Simulation summary

formula & space group & case & method & remark & work function [eV] \\
\hline
SrAg$_{2}$GaSi & I4mm & (100) facet, 6.7 Å thick layer & r2SCAN & - & 3.8 \\
Ta$_{3}$Nb$_{2}$Fe & Cmmm & (010) facet, 13.5 Å thick layer & HSE06 & doubtful & 4.7 \\
Cr$_{3}$Fe$_{3}$GeAs$_{2}$ & P-62m & (10-10) facet, 20.4 Å thick layer & PBEsol & - & 4.3 \\
NbWMo & C2/m & (110) facet, 7.8 Å thick layer & r2SCAN & - & 4.0 \\
AuSnBi & P3m1 & (11-20) facet, 6.3 Å thick layer & PBEsol & - & 4.3 \\
VS & Pnma & (010) surface, 7.9 Å film & HSE06 & - & 4.2 \\
La2ScAg & P4mm & (110) surface, 20.1 Å film & WC & - & 2.3 \\
WMo$_{9}$ & P4/mmm & (110) facet, 8.9 Å thick layer & PBEsol & - & 4.7 \\
MgIn2P2 & P63/mmc & (10-10) surface, 10.2 Å film & r2SCAN+D4 & - & 5.0 \\
CrB-type yttrium monosilicide & - & (001) facet, 17.1 Å thick layer & HSE06 & - & 3.1 \\
YNbSi & I4/mmm & (001) surface, 15.5 Å film & BEEF-vdW & - & 2.9 \\
Sr2Pt2Al3 & C2/m & (001) surface, 6.5 Å film & r2SCAN & - & 3.6 \\
Sc$_{5}$Au$_{4}$In & P4/mmm & (101) facet, 13.2 Å thick layer & HISS & - & 3.7 \\
Ta$_{2}$Fe$_{3}$Co & P6$_{3}$/mmc & (10-10) facet, 8.1 Å thick layer & HSE06 & - & 4.3 \\
Ti2SnN & R3m & (11-20) surface, 7.7 Å film & HSE12s & - & 3.6 \\
MgScZrIr & F-43m & (110) facet, 18.8 Å thick layer & SCAN+rVV10 & doubtful: the cells may differ in a second way, such as a distortion that only some of them made, so their differences needn't come from the stated change & 3.1 \\